[r²SCAN] (10-10)-oriented ZrPo surface [P6_3/mmc], 6.5 Å film (remark: doubtful): density of states within about 0.2 eV of the Fermi energy = 0.331 states/eV per atom
[OFR2] YSc2WHf3N8 [C2/m] (remark: doubtful: it includes the strain energy of another functional's geometry): E_mix (ref. Sc3WHf3N8 and Y3WHf3N8, both R-3m) = 16.56 meV atom⁻¹
[HSE06] TiV7 [R-3m], neutral V vacancy (next to 1 Ti and 13 V), 32-atom cell, Ti-rich (remark: doubtful: it includes the strain energy of another functional's geometry): E_f = 1.73 eV
[r²SCAN] IrInO4 [P2/c], neutral In vacancy, 24-atom cell: mean radial displacement of the defect's first coordination shell (positive outward) = 0.068 Å, largest atomic shift in the host crystal = 0.186 Å
[HSE06] La2Ru2Ga2C, (100) slab, about 13 Å thick (on the ordered crystal's own axes), with In for the outermost Ga: workfunction = 3.67 eV
[LC-ωPBE] CsRbCuAuCl6 [I-4m2] (remark: doubtful: it includes the strain energy of another functional's geometry): E_mix (ref. Cs2CuAuCl6 and Rb2CuAuCl6, both I4/mmm) = 0.786 meV atom⁻¹
[GW (G0W0@HSE06)] reidite (ZrSiO4) [I4_1/a], Ru substituting for Zr, 1 in 4 (remark: doubtful): calculated largest energy gap near the Fermi level = 2.512 eV [expt.: undoped ZrSiO4 (amorphous): band gap = 6.0 eV]
[r²SCAN] Rh2B [Pnma], (010) surface, 3.8 Å film: workfunction = 4.73 eV